DFT (r2SCAN) predicts that RhTaZr2 (110) (P4/mmm) (t_film = 7.0 Å) has a γ_surf of 2.05 J/m². DFT (r2SCAN) gives BiIrSc (110) (F-43m) (t_film = 11.3 Å) a γ_surf of 1.14 J/m². DFT (LDA) predicts that the (101) surface of CuAlSe2 (P42/m) (4.2 Å film) (remark: doubtful: it includes the strain energy of another functional's geometry) has a γ_surf of 0.46 J/m². DFT (PBEsol) gives orthorhombic copper germanium selenide (010) (t_film = 11.7 Å) a γ_surf of 0.35 J/m². MACE-MPA-0 (machine-learned potential) predicts that α-sodium metavanadate (110) (t_film = 13.8 Å) has a γ_surf of 0.33 J/m². hybrid DFT (HSE06) gives Ni5Pt2Co2 (001) (C2/m) (t_film = 10.8 Å) (remark: doubtful: it includes the strain energy of another functional's geometry) a γ_surf of 1.58 J/m². hybrid DFT (HSE06) gives Bi2Co2TaSc (100) (Pmn21) (t_film = 6.4 Å) (remark: doubtful: it includes the strain energy of another functional's geometry) a γ_surf of 1.61 J/m². WC gives RuMnBaP2 (100) (I-4m2) (t_film = 7.8 Å) (remark: doubtful: it includes the strain energy of another functional's geometry) a γ_surf of 1.55 J/m². WC predicts that a (11-20)-oriented surface of magnesium cyanamide (MgCN2) (P63/mmc) (t_film = 4.9 Å) (remark: doubtful: it includes the strain energy of another functional's geometry) has a γ_surf of 0.97 J/m². N12 gives MoTa2Ti6 (0001) (P-3) (t_film = 8.4 Å) (remark: doubtful: it includes the strain energy of another functional's geometry) a γ_surf of 2.30 J/m². DFT (r2SCAN) predicts that NiCuLaGe2 (100) (I-4m2) (t_film = 4.2 Å) has a γ_surf of 1.34 J/m². DFT (r2SCAN) gives rhombohedral sodium azide (10-10) (t_film = 7.4 Å) a γ_surf of 0.49 J/m². DFT (r2SCAN) predicts that the (001) surface of Hf4NbN5 (I4/m) (9.0 Å film) has a γ_surf of 1.69 J/m². DFT (r2SCAN) predicts that the (110) surface of Zr8C3N2 (C2/m) (11.1 Å film) has a γ_surf of 2.16 J/m². DFT (r2SCAN) predicts that CdK2GeSe4 (001) (I-42m) (t_film = 10.2 Å) has a γ_surf of 0.76 J/m². r2SCAN+rVV10 gives Co4LaCaGe4 (101) (P4/mmm) (t_film = 11.1 Å) (remark: doubtful: it includes the strain energy of another functional's geometry) a γ_surf of 1.77 J/m². PBEsol+D3(BJ) predicts that the (100) surface of AgInS2 (Pmn21) (8.2 Å film) (remark: doubtful: it includes the strain energy of another functional's geometry) has a γ_surf of 0.57 J/m². MACE-MPA-0 (machine-learned potential) gives Ge3C (11-20) (R-3m) (t_film = 5.4 Å) a γ_surf of 0.39 J/m². rev-vdW-DF2 gives ScLaP (100) (I4/mmm) (t_film = 6.3 Å) (remark: doubtful: it includes the strain energy of another functional's geometry) a γ_surf of 1.18 J/m². hybrid DFT (HSE06) predicts that BiCuBaSe3 (010) (P21/m) (t_film = 4.2 Å) has a γ_surf of 0.34 J/m². MACE-MPA-0 (machine-learned potential) gives InRuMg2 (0001) (P63/mmc) (t_film = 12.5 Å) a γ_surf of 0.85 J/m². AM05 predicts that Pd2ZrLa (110) (P4/mmm) (t_film = 4.7 Å) (remark: doubtful: it includes the strain energy of another functional's geometry) has a γ_surf of 1.18 J/m². DFT (LDA) gives the (100) surface of BaPdInSn2 (I4mm) (9.7 Å film) (remark: doubtful: it includes the strain energy of another functional's geometry) a γ_surf of 0.89 J/m². DFT (PBEsol) predicts that Pt2MnTa (100) (I4/mmm) (t_film = 5.8 Å) has a γ_surf of 2.68 J/m².